{"formula": "HfOs2", "sg": "P63/mmc", "case": "after r2SCAN structural relaxation", "xc": "r²SCAN + spin-orbit coupling", "ballistic conductance per unit area across the (0001) plane [×10¹⁵ S/m²]": 0.455, "ballistic conductance per unit area across the (10-10) plane [×10¹⁵ S/m²]": 0.289, "ballistic conductance per unit area across the (11-20) plane [×10¹⁵ S/m²]": 0.291, "ballistic conductance per unit area across the (10-11) plane [×10¹⁵ S/m²]": 0.358}
{"formula": "BaAg5", "sg": "P6/mmm", "case": "after r2SCAN structural relaxation", "xc": "r²SCAN + spin-orbit coupling", "ballistic conductance per unit area across the (0001) plane [×10¹⁵ S/m²]": 0.671, "ballistic conductance per unit area across the (10-10) plane [×10¹⁵ S/m²]": 0.383, "ballistic conductance per unit area across the (11-20) plane [×10¹⁵ S/m²]": 0.404, "ballistic conductance per unit area across the (10-11) plane [×10¹⁵ S/m²]": 0.585}
{"formula": "hexagonal TaB2", "case": "after r2SCAN structural relaxation", "xc": "HSE06 hybrid DFT", "ballistic conductance per unit area across the (0001) plane [×10¹⁵ S/m²]": 1.32, "ballistic conductance per unit area across the (10-10) plane [×10¹⁵ S/m²]": 1.29, "ballistic conductance per unit area across the (11-20) plane [×10¹⁵ S/m²]": 1.31, "ballistic conductance per unit area across the (10-11) plane [×10¹⁵ S/m²]": 1.30}
{"formula": "SrSn3", "sg": "R-3m", "case": "after r2SCAN structural relaxation", "xc": "r²SCAN + spin-orbit coupling", "ballistic conductance per unit area across the (0001) plane [×10¹⁵ S/m²]": 0.258, "ballistic conductance per unit area across the (10-10) plane [×10¹⁵ S/m²]": 0.246, "ballistic conductance per unit area across the (11-20) plane [×10¹⁵ S/m²]": 0.249, "ballistic conductance per unit area across the (10-11) plane [×10¹⁵ S/m²]": 0.246}
{"formula": "PtAg3", "sg": "Pm-3m", "case": "after r2SCAN structural relaxation", "xc": "r²SCAN + spin-orbit coupling", "ballistic conductance per unit area across the (001) plane [×10¹⁵ S/m²]": 0.655, "ballistic conductance per unit area across the (110) plane [×10¹⁵ S/m²]": 0.693, "ballistic conductance per unit area across the (111) plane [×10¹⁵ S/m²]": 0.686}
{"formula": "L11 PtCu", "case": "after r2SCAN structural relaxation", "xc": "LAK", "ballistic conductance per unit area across the (0001) plane [×10¹⁵ S/m²]": 0.495, "ballistic conductance per unit area across the (10-10) plane [×10¹⁵ S/m²]": 1.00, "ballistic conductance per unit area across the (11-20) plane [×10¹⁵ S/m²]": 1.04, "ballistic conductance per unit area across the (10-11) plane [×10¹⁵ S/m²]": 1.01}
{"formula": "Ti3AuH3", "sg": "Pm-3n", "case": "after r2SCAN structural relaxation", "xc": "LAK", "ballistic conductance per unit area across the (001) plane [×10¹⁵ S/m²]": 0.413, "ballistic conductance per unit area across the (110) plane [×10¹⁵ S/m²]": 0.416, "ballistic conductance per unit area across the (111) plane [×10¹⁵ S/m²]": 0.435}
{"formula": "NiAs-type CuSn", "xc": "r²SCAN (VASP)", "remark": "not checked against measurements", "ballistic conductance per unit area across the (0001) plane [×10¹⁵ S/m²]": 0.794, "ballistic conductance per unit area across the (10-10) plane [×10¹⁵ S/m²]": 0.827, "ballistic conductance per unit area across the (11-20) plane [×10¹⁵ S/m²]": 0.835, "ballistic conductance per unit area across the (10-11) plane [×10¹⁵ S/m²]": 0.794, "average Sharvin conductance per unit area over all plane orientations [×10¹⁵ S/m²]": 0.802}